Simulation summary

At the optB86b-vdW level, a 6-layer stack of BN in Ab Bc Ab Ca Bc Ca stacking (sites lettered from the bottom, anions in capitals) (remark: not checked against measurements) shows a spacing between the facing atomic planes of layers 1 and 2 (from the bottom) of 3.258 Å, a spacing between the facing atomic planes of layers 2 and 3 (from the bottom) of 3.249 Å, a spacing between the facing atomic planes of layers 3 and 4 (from the bottom) of 3.249 Å, a spacing between the facing atomic planes of layers 4 and 5 (from the bottom) of 3.247 Å and a spacing between the facing atomic planes of layers 5 and 6 (from the bottom) of 3.255 Å.